DFT results

(10-10)-oriented wurtzite InSb surface, 15.9 Å film by HSE06+D3(BJ) -> CBM depth below vacuum 3.83 eV [expt.: InSb (cubic, F-43m): electron affinity 4.59 eV]
(010)-oriented TiSiN2O surface [Cc], 8.7 Å film by r2SCAN -> CBM depth below vacuum 3.17 eV